{"compound": "low-density amorphous structure of InGaZnO4 at 5.24 grams per cubic centimetre", "system": "24 Ga atoms, sample 1, generated by quenching, no defect introduced", "method": "HSE06 on r2SCAN geometries", "remark": "such values missed their lab check; a learned potential made the glass", "average magnitude of the ⁷¹Ga quadrupole coupling constant C_Q over all Ga atoms [MHz]": 16.8, "mean absolute ⁷¹Ga quadrupolar coupling constant C_Q over the 20 sites coordinated by 4 O atoms [MHz]": 16.9, "mean absolute ⁷¹Ga quadrupolar coupling constant C_Q over the 4 sites coordinated by 5 O atoms [MHz]": 16.0}